RbHgBiBr5Cl [P1] by LAK (remark: doubtful: it includes the strain energy of another functional's geometry) => energy of mixing ΔE<sub>mix</sub> (reference states: RbHgBiBr<sub>6</sub> and RbHgBiCl<sub>6</sub>, both in space group P312) -2.428 meV atom⁻¹